First-principles data

formula & space group & method & result \\
\hline
Hf4ZnGaC2 & P-6m2 & DFT-r2SCAN & Hf 5d orbital occupancy per atom 3.0; hafnium 5d band centre (filled states only, Fermi level at zero) -2.64 eV; Zn 3d orbital occupancy per atom 9.9; zinc 3d band centre (filled states only, Fermi level at zero) -6.83 eV; Ga 4s orbital occupancy per atom 1.2; gallium 4s band centre (filled states only, Fermi level at zero) -5.89 eV \\
austenite (Fe) & - & DFT-r2SCAN & Fe 3d orbital occupancy per atom 6.7; iron 3d band centre (filled states only, Fermi level at zero) -2.84 eV \\
SrAgSi₂ & Cmcm & DFT-r2SCAN & Ag 4d orbital occupancy per atom 9.8; silver 4d band centre (filled states only, Fermi level at zero) -5.30 eV; Si 3p orbital occupancy per atom 3.4; silicon 3p band centre (filled states only, Fermi level at zero) -3.05 eV \\
SrSn3 & R-3m & DFT-r2SCAN & Sn 5s orbital occupancy per atom 1.7; tin 5s band centre (filled states only, Fermi level at zero) -6.82 eV; Sn 5p orbital occupancy per atom 2.7; tin 5p band centre (filled states only, Fermi level at zero) -2.60 eV \\
Y₆Fe₂Ge & Immm & DFT-r2SCAN & Y 4d orbital occupancy per atom 2.1; yttrium 4d band centre (filled states only, Fermi level at zero) -1.49 eV; Fe 3d orbital occupancy per atom 6.8; iron 3d band centre (filled states only, Fermi level at zero) -2.23 eV; Ge 4s orbital occupancy per atom 1.4; germanium 4s band centre (filled states only, Fermi level at zero) -8.45 eV \\
C₆H₁₂BO₄N₂Br & P1 & r2SCAN+rVV10 & O 2p orbital occupancy per atom 4.7; centre of gravity of the occupied O 2p states with respect to the top of the valence band -4.18 eV; N 2p orbital occupancy per atom 4.0; centre of gravity of the occupied N 2p states with respect to the top of the valence band -5.88 eV; Br 4p orbital occupancy per atom 5.7; centre of gravity of the occupied Br 4p states with respect to the top of the valence band -0.15 eV \\
Fe₂Rh & P3̄m1 & DFT-r2SCAN & Fe 3d orbital occupancy per atom 6.6; iron 3d band centre (filled states only, Fermi level at zero) -3.16 eV; Rh 4d orbital occupancy per atom 8.4; rhodium 4d band centre (filled states only, Fermi level at zero) -3.24 eV \\
C₃₂H₂₄N₂O₁₄Rh₂ & P1̄ & r2SCAN+rVV10 & N 2p orbital occupancy per atom 3.2; centre of gravity of the occupied N 2p states with respect to the top of the valence band -5.68 eV; H 1s orbital occupancy per atom 0.7; centre of gravity of the occupied H 1s states with respect to the top of the valence band -6.67 eV; Rh 4d orbital occupancy per atom 7.6; centre of gravity of the occupied Rh 4d states with respect to the top of the valence band -1.81 eV \\
CrPd₆Au₅ & P2/m & DFT-r2SCAN & Cr 3d orbital occupancy per atom 4.8; chromium 3d band centre (filled states only, Fermi level at zero) -1.60 eV; Pd 4d orbital occupancy per atom 9.4; palladium 4d band centre (filled states only, Fermi level at zero) -2.23 eV; Au 5d orbital occupancy per atom 9.7; gold 5d band centre (filled states only, Fermi level at zero) -4.10 eV \\
LuHfF₇ & P2₁ & DFT-r2SCAN & F 2p orbital occupancy per atom 5.6; centre of gravity of the occupied F 2p states with respect to the top of the valence band -2.14 eV \\
C₁₂H₁₁HgI₂N₉O & P1̄ & r2SCAN+rVV10 & Hg 5d orbital occupancy per atom 9.9; centre of gravity of the occupied Hg 5d states with respect to the top of the valence band -5.31 eV; C 2p orbital occupancy per atom 2.6; centre of gravity of the occupied C 2p states with respect to the top of the valence band -5.04 eV; O 2p orbital occupancy per atom 5.0; centre of gravity of the occupied O 2p states with respect to the top of the valence band -3.14 eV \\
CaAg₅Ga₇ & Imm2 & DFT-r2SCAN & Ag 4d orbital occupancy per atom 9.7; silver 4d band centre (filled states only, Fermi level at zero) -5.55 eV; Ga 4s orbital occupancy per atom 1.3; gallium 4s band centre (filled states only, Fermi level at zero) -6.15 eV; Ga 4p orbital occupancy per atom 2.3; gallium 4p band centre (filled states only, Fermi level at zero) -3.62 eV \\